Computed values

Formula  Symmetry  Case  Method  Result
Ta10NiIr  P-1  -  N12  electronic DOS in a window of about ±0.4 eV centered on the Fermi energy 0.770 states/eV per atom
MgMnPt2  Pmmm  at 1.5 GPa  LDA (VWN)  electronic DOS in a window of about ±0.4 eV centered on the Fermi energy 0.397 states/eV per atom; maximum local spin moment 3.776 μ_B
AuIn intermetallic  P4/nmm, no. 129  -  LDA (VWN)  electronic DOS in a window of about ±0.4 eV centered on the Fermi energy 0.300 states/eV per atom
Ni4NbWAl6 intermetallic  C2/m, no. 12  -  PBEsol  electronic DOS in a window of about ±0.4 eV centered on the Fermi energy 0.586 states/eV per atom; Voigt–Reuss–Hill shear modulus 77.27 GPa; Young's modulus E in the Hill approximation 201.0 GPa; Poisson's ratio (Hill) 0.301; isotropic aggregate V_P 6.210 km s⁻¹; transverse wave speed c_T in a polycrystalline solid 3.315 km s⁻¹
CsSbN  C2/m, no. 12  -  LDA  electronic DOS in a window of about ±0.4 eV centered on the Fermi energy 0.646 states/eV per atom
Li3Ag2HgAt6  P31m, no. 157  -  r²SCAN  electronic DOS in a window of about ±0.4 eV centered on the Fermi energy 0.226 states/eV per atom
SnPbGe7Si  Cm, no. 8  -  r²SCAN  electronic DOS in a window of about ±0.4 eV centered on the Fermi energy 0.060 states/eV per atom; ω_max(Γ) of the simulation cell 374.9 cm⁻¹; alloy formation enthalpy from the Cm parent compounds Sn2Ge7Si and Pb2Ge7Si 1.575 meV/atom
tungsten titanium molybdenum telluride (W2TiMoTe8)  Pmm2, no. 25  -  r2SCAN+rVV10  electronic DOS in a window of about ±0.4 eV centered on the Fermi energy 0.408 states/eV per atom
Sn4N4At3Br  Fmm2  -  vdW-DF2  electronic DOS in a window of about ±0.4 eV centered on the Fermi energy 0.164 states/eV per atom
manganese zinc nitride (MnZn3N)  P4/mmm, no. 123  -  PBEsol+SOC  electronic DOS in a window of about ±0.4 eV centered on the Fermi energy 0.407 states/eV per atom; maximum local spin moment 2.887 μ_B; maximum absolute local orbital moment 0.030 μ_B
In6Bi2SbTe2Se  Cm, no. 8  -  r²SCAN  electronic DOS in a window of about ±0.4 eV centered on the Fermi energy 0.357 states/eV per atom; ω_max(Γ) of the simulation cell 137.6 cm⁻¹
ScRhFeCd intermetallic  I-4m2, no. 119  -  LDA  electronic DOS in a window of about ±0.4 eV centered on the Fermi energy 1.177 states/eV per atom; degree of spin polarisation around E_F -67.05 %; maximum local spin moment 1.976 μ_B